First-principles data

clean TiN (100) facet, tricarbonyl(cycloheptatriene)molybdenum adsorbed on a full inhibitor layer of aniline (bound by aniline → C6H6N* + ½ H2; 4.5 per nm²), less one molecule per cell,, A = 1.78 nm² per cell; r²SCAN+rVV10 (remark: not checked against measurements; its electronic state is in doubt); molecular adsorption energy, E(surface + molecule) − E(surface) − E(molecule) -0.84 eV
hydroxylated rutile SnO2(110), with 4.7 terminal OH and 4.7 bridging OH per nm², RuO4 adsorbed, 1.29 nm² supercell, gas pressure 10 Pa; transition-state theory on r²SCAN+rVV10 (remark: not checked against measurements; sensitive to the slab's thickness); log₁₀ of the equilibrium fractional surface coverage of the undissociated molecule at 250 °C, reactions excluded -7.4
methylated a-SiO2 representing SiOCH, with surface densities of 2.8 nm⁻² for Si-CH3 and 1.4 nm⁻² for OH, reaction O-H* + Al(iBu)3 → O-Al(iBu)2* + isobutane (Al(iBu)3 = triisobutylaluminium) at a full inhibitor layer of (dimethylamino)trimethylsilane (bound by SiMe3(NMe2) + H* → SiC3H9* + C2H7N; 0.7 per nm²), 1.45 nm² supercell, gas pressure 10 Pa; transition-state theory on r²SCAN+rVV10 (remark: not checked against measurements; one patch of a glass that a learned potential made; the slab may have a lower form; with estimated vibrations); Arrhenius activation energy for reaction from the adsorbed state (250 °C) 1.38 eV; base-10 logarithm of the Arrhenius A factor for reaction from the adsorbed precursor state in s⁻¹ at 250 °C 11.7; log10(k/s⁻¹) from the adsorbed state at 250 °C -1.6; lg(k_rev/s⁻¹), T = 250 °C -11.0; lg of the reactive collision probability at the surface at 250 °C -14.1
aminated monoclinic HfO2(001), with 3.8 bridging NH2 and 3.8 bridging OH per nm², HfCl4 adsorbed on a full inhibitor layer of aniline (bound by aniline + NH2* → C6H6N* + NH3; 3.8 per nm²), less one molecule per cell,, 1.06 nm² cell; r²SCAN+rVV10 (remark: not checked against measurements; the slab has a lower form); molecular adsorption energy, E(surface + molecule) − E(surface) − E(molecule) -1.96 eV
clean (111) facet of Cu, reaction Ru(tmm)(CO)3 → Ru(CO)3* + tmm* (Ru(tmm)(CO)3 = tricarbonyl(trimethylenemethane)ruthenium) at a full inhibitor layer of butanoic acid (bound by nPrCOOH → C4H7O2* + ½ H2; 6.1 per nm²), less one molecule per cell,, 1.48 nm² supercell, gas pressure 10 Pa; transition-state theory on rev-vdW-DF2//r²SCAN+rVV10 (remark: not checked against measurements; an unconfirmed saddle; the inhibitors move aside, over an unknown barrier; the product can fall back, so it assumes a further step that takes 1 s; with estimated vibrations); log10 of the net rate per site in s⁻¹ at 150 °C, for this reaction in the absence of competing ones -29.7; log10 of the net rate per site in s⁻¹ at 250 °C, for this reaction in the absence of competing ones -26.6; log10 of the net rate per site in s⁻¹ at 350 °C, for this reaction in the absence of competing ones -24.4
β-Si3N4(0001) surface with OH and NH densities of 6.0 and 6.0 nm⁻², respectively, bis(ethylbenzene)molybdenum adsorbed, A = 1.50 nm² per cell; transition-state theory on rev-vdW-DF2//r²SCAN+rVV10 (remark: not checked against measurements; the slab has a lower form); Arrhenius activation energy of molecular desorption at 250 °C 0.67 eV; log10(k_des/s⁻¹) for molecular desorption at 150 °C 10.2; log10(k_des/s⁻¹) for molecular desorption at 250 °C 11.7; log10(k_des/s⁻¹) for molecular desorption at 350 °C 12.7
clean (110) facet of Mo, MoO2Cl2 adsorbed on a full inhibitor layer of CF3C2H4SH (bound by CF3C2H4SH → C3H4SF3* + ½ H2; 5.9 per nm²), less one molecule per cell,, A = 1.54 nm² per cell; rev-vdW-DF2//r²SCAN+rVV10 (remark: not checked against measurements; it binds more strongly between the inhibitors; the reference layer relaxed to a lower form); molecular adsorption energy, E(surface + molecule) − E(surface) − E(molecule) -0.32 eV
Ru(0001) with a (2×2) overlayer of 0.25 ML O in hcp hollow sites, methoxo(methyl)bis(methylcyclopentadienyl)hafnium adsorbed, A = 1.01 nm² per cell; r²SCAN+rVV10 (remark: not checked against measurements; crowded by its periodic images); molecular adsorption energy, E(surface + molecule) − E(surface) − E(molecule) -1.92 eV
amorphous RuO2 film on Ru(0001) bearing 3.8 OH/nm² (model of the native oxide on Ru), reaction Ru(EtCp)2 → C14H17Ru* + H* (by C-H scission; Ru(EtCp)2 = bis(ethylcyclopentadienyl)ruthenium) at a full inhibitor layer of bis(dimethylamino)dimethylsilane (bound by SiMe2(NMe2)2 + H* → SiC4H12N* + C2H7N; 1.9 per nm²), less one molecule per cell,, A = 1.57 nm² per cell; rev-vdW-DF2//r²SCAN+rVV10 (remark: not checked against measurements; an unconfirmed saddle; its electronic state is in doubt; one patch of a glass that a learned potential made); saddle-point energy relative to the isolated reactants 0.49 eV; transition-state energy relative to the adsorbed state 1.33 eV; ΔETS, inhibited minus uninhibited surface, each at its best site 0.68 eV
Si0.5Ge0.5(100) whose mixed Si-Ge dimers bear OH on Si and H on Ge, on alternating sides of the row, bis(ethylcyclopentadienyl)ruthenium adsorbed on a full inhibitor layer of (dimethylamino)trimethylsilane (bound by SiMe3(NMe2) + H* → SiC3H9* + C2H7N; 3.3 per nm²), less one molecule per cell,, A = 1.22 nm² per cell; r²SCAN+rVV10 (remark: not checked against measurements; one random arrangement of the alloy); molecular adsorption energy, E(surface + molecule) − E(surface) − E(molecule) -0.93 eV
clean (110) facet of W, H2O adsorbed on a full inhibitor layer of butanoic acid (bound by nPrCOOH → C4H7O* + O* + ½ H2; 4.0 per nm²), A = 1.48 nm² per cell; r²SCAN+rVV10; Δμz of the cell on adsorption, with z along the outward normal and positive meaning positive end outward 0.11 e Å; adsorption-induced work function change -0.14 eV; ZPE correction to E_ads 0.10 eV; harmonic entropy change of adsorption, ΔS_ads(250 °C, 1 bar) -147 J/(mol K)
bare TiC(100) versus amorphous SiO2 with 4.1 OH per nm², initial uptake of tetrakis(ethylmethylamido)hafnium with no inhibitor, precursor at 10 Pa; transition-state theory on rev-vdW-DF2//r²SCAN+rVV10 (no better than guessing on published processes) (remark: this method missed its lab check on sticking probabilities; first steps on ideal surfaces, not a film's selectivity; one patch of a glass that a learned potential made; the limits are for a further step that takes 1 s or no time; the slab has a lower form; this approach missed its lab check on selectivity; uptake on SiO2 may be too high; uptake on TiC(100) may be too high); lower bound on log₁₀(r_TiC(100)/r_SiO2) at 150 °C -1.1; lower bound on log₁₀(r_TiC(100)/r_SiO2) at 250 °C -5.1; lower bound on log₁₀(r_TiC(100)/r_SiO2) at 350 °C -7.7; upper-bound log10 uptake-rate ratio TiC(100)/SiO2 at 150 °C 0.0; upper-bound log10 uptake-rate ratio TiC(100)/SiO2 at 250 °C -0.3; upper-bound log10 uptake-rate ratio TiC(100)/SiO2 at 350 °C -1.6
bare amorphous Al2O3, reaction [C6H6N]* + Ru(tmm)(CO)3 → [C6H6N]Ru(tmm)(CO)2* + CO (Ru(tmm)(CO)3 = tricarbonyl(trimethylenemethane)ruthenium) at a full inhibitor layer of aniline (bound by aniline → C6H6N* + H*; 2.7 per nm²), 1.11 nm² cell; HSE06-D3(BJ)//r²SCAN+rVV10 (remark: not checked against measurements; an unconfirmed saddle; one patch of a glass that a learned potential made); saddle-point energy relative to the isolated reactants 1.20 eV; transition-state energy relative to the adsorbed state 2.28 eV
Co(0001), with a full layer of H in fcc hollows, MoF6 adsorbed, 0.84 nm² cell; r²SCAN+rVV10 (remark: crowded by its periodic images; the adsorbed molecule is an ion); Δμz of the cell on adsorption, with z along the outward normal and positive meaning positive end outward -0.66 e Å; adsorption-induced work function change 1.42 eV; ZPE correction to E_ads -0.04 eV; harmonic entropy change of adsorption, ΔS_ads(250 °C, 1 bar) -121 J/(mol K)
amorphous WO3 with 4.1 OH per nm² (a model of tungsten's native oxide), carrying the product of O-H* + Ru(acac)2(CO)2 → O-Ru(acac)(CO)2* + Hacac, H2 adsorbed, A = 1.46 nm² per cell; transition-state theory on HSE06-D3(BJ)//r²SCAN+rVV10 (remark: not checked against measurements; one patch of a glass that a learned potential made; the precursor's own reaction is doubtful); log10(k_des/s⁻¹) for molecular desorption at 150 °C 12.3; log10(k_des/s⁻¹) for molecular desorption at 250 °C 12.6; log10(k_des/s⁻¹) for molecular desorption at 350 °C 12.7; log10(k_des/s⁻¹) for molecular desorption at 450 °C 12.8